{"formula": "ordered Ge0.25Si0.75O2", "sg": "Immm, No. 71", "xc": "r2SCAN, Reuss's bound at 300 K", "r2SCAN-calculated K_Reuss at room temperature [GPa]": 272.6}
{"formula": "CaAs2O6", "sg": "P-31m, No. 162", "xc": "r2SCAN, Reuss's bound at 300 K", "r2SCAN-calculated K_Reuss at room temperature [GPa]": 116.1}